compound; system; method; remark; result
CoAl(110), Al/Co-terminated: SiC* → C* + Si*; -; r2SCAN+rVV10//rev-vdW-DF2; "not checked against measurements; the slab's lower magnetic state isn't used"; reaction energy (each species adsorbed separately) -0.94 eV
reaction Al(hfac)(CH3)* → Al(hfac)* + CH3* on Rh(100); hfac: hexafluoroacetylacetonate; optB88-vdW//rev-vdW-DF2; this method puts whole depositions too far uphill; reaction energy (each species adsorbed separately) 0.60 eV
otherwise H-covered Si(110); "reaction Ga(CH3)2* + H* → GaCH3* + CH4(g) (elimination from an adsorbed fragment; the group's CH3 leaves with the other site's H) at two bonded surface atoms (Ge-Ga(CH3)2 and Ge-H), 1.25 nm² cell"; RPBE//r2SCAN+rVV10; not checked against measurements; "reaction energy (to the separated products) 0.23 eV; reaction energy (to the separated products, at the best site found) 0.17 eV; reaction energy (to the adsorbed products, before desorption) 0.32 eV; desorption energy of the gaseous product -0.10 eV"
the reaction HI* + O* → OH* + I* on Al/Cu-terminated η2-CuAl(001) (axes b < c < a); -; r2SCAN+rVV10//rev-vdW-DF2; not checked against measurements; reaction energy (each species adsorbed separately) -1.85 eV